When the C interstitial at SiO2/4H-SiC interfaces on the two polar faces (2.1 Å into the amorphous SiO2 from interface 1, the Si face, (0001), of 4H-SiC against SiO2, bonded to 1 O at charge +2, bonded to 1 H + 1 O + 1 Si at charge -1) is calculated with r2SCAN (remark: one site in one model; its rebonding leaves an atom further out short of a bond; the defect moves or rebonds away from this site; its depth differs with its charge; the same calculation in HSE06 missed its lab check), the +2/0 trap level above the valence band edge of 4H-SiC is 0.59 eV.
We ran r2SCAN+rVV10 on a single adatom of Fe at a step of type A (square microfacet) on Ni(111) and found that its adsorption energy difference between the foot of the step and the terrace (step minus terrace, negative if the step is favored) is -0.943 eV.
We ran DD-RSH-CAM on iron at the aluminum position in Ga7AlAs8 [F-43m] (chemically ordered alloy) and found that its nearest-neighbor Fe-As distance (charge state 0) is 2.47 Å, its iron displacement from the lattice site in the 0 charge state is 0.02 Å, its nearest-neighbor Fe-As distance (charge state -1) is 2.49 Å and its iron displacement from the lattice site in the -1 charge state is 0.02 Å.
We ran HISS on N_O in amorphous In-Ga-Zn-O (In:Ga:Zn = 2:2:1) (on a host O site, original nearest neighbours Ga (1.86 Å), Ga (1.92 Å) and In (2.17 Å)) (remark: a learned potential made the glass; not checked against measurements, and a related check on crystals missed; a single hole may be bound too weakly; one site in one model) and found that its effective electron–electron correlation energy U is 0.33 eV.
When gaseous GaH2(NiPr2) (name: (diisopropylamido)dihydridogallium) is calculated with G0W0@ωB97X-D3(BJ)//ωB97X-D3(BJ) (remark: not checked against measurements), the binding energy of the occupied level numbered 20 from the HOMO, degenerate sets counted once is 25.7 eV and the binding energy of the occupied level numbered 21 from the HOMO, degenerate sets counted once is 27.5 eV.
We ran ωB97M-V/SMD//B3LYP-D4 on the aqueous cleavage of the Si-Cl bond of Si(SiH3)3-Cl (a cluster model of silicon after a halogen's etch) by HF (no further explicit waters, etchant at 1 mol/L, direct path with no adduct) (remark: this method missed its lab check) and found that its gas-phase electronic term ΔE‡_gas of the Gibbs energy of activation at 25 °C is 109.3 kJ mol⁻¹, its solvation part of ΔG_act (continuum model, T = 25 °C) is 11.0 kJ mol⁻¹, its ZPE part of the Gibbs barrier (25 °C) is 2.1 kJ mol⁻¹, its thermal enthalpy component of the free energy barrier at 25 °C is -2.1 kJ mol⁻¹ and its ΔG‡ − ΔH‡ at 25 °C (entropic term, −TΔS‡) is 32.1 kJ mol⁻¹.
When a Mg adatom on Fe(100) is calculated with r2SCAN+rVV10 (remark: this method missed its lab check on barriers), the adatom migration barrier for hopping in the most favorable direction is 0.307 eV and the activation energy for adatom exchange with a surface atom is 0.936 eV.
When nitrogen at the oxygen position neighboring calcium at the yttrium position in cubic Y2O3 (global-minimum configuration found for each charge state) is calculated with HSE06 (remark: the supercell may bias an open shell's anisotropy; not checked against measurements), the thermodynamic transition level ε(+2/+1) relative to the valence band maximum at a hydrostatic volumetric strain of -1.5% is 1.991 eV, the thermodynamic transition level ε(+2/+1) relative to the valence band maximum at a hydrostatic volumetric strain of +1.5% is 2.117 eV, the thermodynamic transition level +2/+1 above the valence band edge for -2% biaxial strain on (001), in the most stable defect orientation is 1.844 eV, the thermodynamic transition level +2/+1 above the valence band edge for +2% biaxial strain on (001), in the most stable defect orientation is 2.049 eV, the ε(+2/+1) − E_VBM for the lowest-energy orientation under [110] uniaxial stress at -1% strain is 2.010 eV and the ε(+2/+1) − E_VBM for the lowest-energy orientation under [110] uniaxial stress at +1% strain is 2.047 eV.
We ran PBEsol ΔSCF on r2SCAN+rVV10 geometries on a C atom (in C4H10AlO; bonded to 3 H and C, and to Cu of the surface) of reacted AlMe2(OiPr) (split into C4H10AlO (on Cu and O) and CH3 (on O)) on bare Cu2O (111) substrate (surface coverage 0.81 nm⁻²) (remark: its lab check passed, but had no case like this; another termination may be more stable; the surface is metastable, as it has a lower form; includes a rearrangement of the slab; other products may be lower) and found that its binding energy Eb of the carbon 1s level with respect to the vacuum level of the surface without adsorbates (calibrated to one measured line) is 290.28 eV.
When an N atom (in a molecule with no bond to the surface; bonded to C and W; one of 2 alike) of intact adsorbed W(NtBu)2(NMe2)2 on β-Si3N4(0001) with 6.0 NH2 and 6.0 NH per nm² (coverage 0.67 per nm²) is calculated with PBEsol ΔSCF on r2SCAN+rVV10 geometries (remark: its lab check passed, but had no case like this), the binding energy Eb of the nitrogen 1s level with respect to the vacuum level of the surface without adsorbates (calibrated to one measured line) is 401.51 eV and the nitrogen 1s core-electron binding energy shift (ΔCEBE) from the same level in the substrate is 0.96 eV.
We ran r2SCAN on an O atom (bonded to 1 In, 1 Ga and 2 Zn; 3.35 Å from the defect) at interstitial H (charge -1; as a hydroxyl; nearest metals Zn at 2.4 Å, Ga at 2.4 Å, Ga at 2.5 Å, Ga at 2.7 Å and In at 2.9 Å) in amorphous In-Ga-Zn oxide (In:Ga:Zn = 3:2:1) (remark: not checked against measurements; a learned potential made the glass; metals trap two of the electrons, and in HSE06 such forms are almost never as stable as charge +1; includes a lasting rearrangement of the glass; without the cell's charged background, about 0.2 eV higher per unit of positive charge; with the core hole its sign may differ) and found that its initial-state chemical shift of the O 1s binding energy from its mean in the defect-free film is 0.35 eV and its initial-state oxygen 1s core-electron binding energy minus that of the same atom without the defect is -0.09 eV.
When an O atom (of a hydroxyl; neighbours Zn at 1.91 Å (which has 3 O), Zn at 1.95 Å (4 O); H at 0.968 Å; 0.97 Å from the defect) at interstitial H (charge +1; as a hydroxyl; nearest metals Zn at 2.5 Å, Zn at 2.6 Å, Ga at 3.3 Å, Zn at 3.4 Å and In at 3.4 Å) in low-density a-InGaZnO4 model with ρ = 5.24 g·cm⁻³ (broadened by 1 eV, energy scale aligned to the experimental peak of ZnO) is calculated with LAK with a full core hole on r2SCAN geometries (remark: not checked against measurements; a learned potential made the glass; includes a lasting rearrangement of the glass), the cross section at the 1st of 2 maxima in the O K-edge NEXAFS spectrum is 1.70 Mb and the maximum cross-section σ_max of O K-edge absorption peak 2 of 2 is 0.65 Mb.
When an O atom (neighbours Ga at 1.82 Å (which has 4 O), Ga at 1.93 Å (5 O), Zn at 2.01 Å (4 O); 1.91 Å from the defect) at an O vacancy (charge +2; the missing O was bonded to 2 Ga and 1 Zn; nearest metals Zn at 2.1 Å, Ga at 2.1 Å, Ga at 2.5 Å, Ga at 3.1 Å and Ga at 3.7 Å) in amorphous Ga-Zn mixed oxide with a molar Ga-to-Zn ratio of 1:1 is calculated with LAK ΔSCF on r2SCAN geometries (remark: not checked against measurements; a learned potential made the glass; includes a lasting rearrangement of the glass; without the cell's charged background, about 0.2 eV higher per unit of positive charge), the core-electron binding energy shift ΔCEBE of O 1s from the O mean in the defect-free film is 0.30 eV.
We ran r2SCAN on silicon at the selenium position in MgZn3Se4 [P-43m] (chemically ordered alloy) and found that its Bader charge on Si for defect charge state q = +4 is 1.40 e, its Bader charge on Si for defect charge state q = +2 is 0.64 e, its Bader charge on Si for defect charge state q = +1 is -0.10 e, its Bader charge on Si for defect charge state q = -1 is -0.60 e and its Bader charge on Si for defect charge state q = -2 is -0.76 e.
We ran r2SCAN on HSE06 geometries on a substitutional tin dopant neighboring a substitutional oxygen dopant in diamond (C) (charge +1, spin 1/2, about Cs symmetry, nucleus: Sn with 1 O at 1.88 Å and 5 C at 1.88 to 2.58 Å, part of the defect, 2.61 Å from the atom with the most spin) and found that its N↑ − N↓ in the atom's Voronoi cell is 0.012 electrons.
We ran LAK on r2SCAN geometries on an O atom (bonded to 3 In and 1 Zn; 2.98 Å from the defect) at an O vacancy holding one H (charge -1; as H on metal; the missing O was bonded to 3 In and 1 Zn; nearest metals In at 2.0 Å, Zn at 2.4 Å, In at 2.4 Å, In at 2.5 Å and Zn at 2.9 Å) in amorphous mixed oxide of indium, gallium and zinc in the atomic proportions 2:1:3 (remark: such values missed their lab check; a learned potential made the glass; metals trap two of the electrons, and in HSE06 such forms are almost never as stable as charge +1; includes a lasting rearrangement of the glass) and found that its ¹⁷O quadrupole coupling C_Q (eQV_zz/h) is 1.64 MHz.
We ran r2SCAN on HSE06 geometries on C on N's site next to O on N's site in wurtzite AlN [P63mc] (charge +1, spin 1/2, about C1 symmetry, nucleus: C with 4 Al at 1.91 to 2.04 Å, part of the defect and with the most spin) (remark: in a test radical the isotropic part was over 25% off the all-electron value) and found that its isotropic ¹³C hyperfine coupling constant is 62.4 MHz and its anisotropic ¹³C HFC A_aniso (A∥ = A_iso + 2A_aniso) is 55.0 MHz.
We ran HSE06 on r2SCAN geometries on an O atom (bonded to 2 Ga and 1 Zn; 3.44 Å from the defect) at interstitial H (charge -1; as H on metal; nearest metals Ga at 1.6 Å, Ga at 2.7 Å, Zn at 2.8 Å, Zn at 3.0 Å and Ga at 3.0 Å) in amorphous Ga-Zn mixed oxide with a molar Ga-to-Zn ratio of 2:1 (remark: such values missed their lab check; a learned potential made the glass; usually not the lowest form at this charge; includes a lasting rearrangement of the glass) and found that its ¹⁷O quadrupole coupling C_Q (eQV_zz/h) is 5.79 MHz.
When an O atom (bonded to 1 H at 0.97 Å and 3 Al at 1.97 to 2.02 Å; bonded to the added H; 0.9 Å into the amorphous Al2O3 from the interface) at interstitial H (charge +1; 0.5 Å into the amorphous Al2O3 from the interface) in a stack of amorphous Al2O3 on β-Ga2O3(-201) is calculated with r2SCAN ΔSCF on HSE06 geometries (remark: atoms' shifts narrowly missed their lab check; one small model of the interface; the glass has partly ordered; includes this model's interface dipole), the O 1s binding-energy shift (ΔEB) with respect to the average line in the β-Ga2O3 without the defect is 2.60 eV.
When the reaction Zr(CH3O)(MeCp)2(CH3)(g) + 2 SiHCl3(g) + H2(g) → ZrSi2(s) + MeCpH(g) + cyclo[C(CH2)CHCHCHCH](g) + 1/2 C2H4(g) + HCHO(g) + 6 HCl(g) (MeCpH: 1-methylcyclopentadiene) is calculated with rev-vdW-DF2 (remark: this method missed its lab check, putting depositions too far uphill), the reaction energy (electronic) is 9.04 eV, the reaction free energy ΔG(T = 200 °C, pi = 1 bar for each gas) is 4.87 eV, the reaction free energy ΔG(T = 300 °C, pi = 1 bar for each gas) is 4.09 eV and the reaction free energy ΔG(T = 400 °C, pi = 1 bar for each gas) is 3.32 eV.
When C on Si's site near Si on Hf's site in Hf2Si [I4/mcm] is calculated with PBEsol + defect scattering theory (remark: not checked against measurements), the Tr(Δρ0)/(3c) (c → 0) is 40.5 μΩ cm per at.%.
We ran HSE06 on boron at the silicon position neighboring aluminum at the silicon position in zircon-type HfSiO4 (charge state -1, total spin 1/2, point group approx. Cs) and found that its total spin-up minus spin-down population of the Al atoms is 0.00 electrons, its total spin-up minus spin-down population of the B atoms is -0.01 electrons, its total spin-up minus spin-down population of the Hf atoms is -0.02 electrons, its total spin-up minus spin-down population of the O atoms is 1.03 electrons and its total spin-up minus spin-down population of the Si atoms is 0.00 electrons.
When interstitial helium (He_i) diffusion in TiAlN2 [I4_1/amd] (slowest axis, ∥ (001) plane) is calculated with r2SCAN+rVV10 + harmonic transition-state theory on rescaled r2SCAN geometries and vibrations (remark: not checked against measurements; most of the impurity would be trapped at vacancies, so a measured diffusivity would be lower), the base-10 logarithm of the diffusivity D (m²/s) at 100 °C is -11.7, the base-10 logarithm of the diffusivity D (m²/s) at 400 °C is -9.5, the base-10 logarithm of the diffusivity D (m²/s) at 800 °C is -8.5, the activation energy for diffusion from the Arrhenius slope at 400 °C is 0.35 eV and the log10 of the diffusion pre-exponential factor D0 (m²/s) at 400 °C is -6.9.
We ran PBE0-D3(BJ)/SMD//B3LYP-D4 on the aqueous reaction of water with the SiO2 model cluster Si(OSiH3)(OH)2-OSiH3 that breaks the Si–O bond (associative route in pure H₂O, 2 explicit waters in addition to the reactants) (remark: this method missed its lab check) and found that its largest free energy barrier at 25 °C measured from the reactants or any preceding minimum is 86.5 kJ mol⁻¹ and its log10 k (Eyring, per bond, k in s⁻¹, 25 °C, pure water) is -2.4.